{"compound": "Ge_2O≡Ge• dangling bond with added OH, near the GeO₂/Ge(001) interface", "system": "0.8 Å from interface 1 on the Ge side", "method": "r2SCAN", "remark": "one site in one model; shallow levels aren't counted; a lower structure may be missing; the passivant also bonds to other atoms; its depth differs with its charge", "q for all E_F within the Ge band gap [e]": 0.00}
{"compound": "interstitial H near the interface of Al2O3 on Ge(001)", "system": "5.8 Å into the amorphous Al2O3 from interface 2, the lower (001) face of Ge against Al2O3, bonded to 1 O at charge +1, bonded to 2 Al at charge -1", "method": "HISS", "remark": "one site in one model; shallow levels aren't counted; includes a wider rearrangement of the stack", "q for all E_F within the Ge band gap [e]": 1}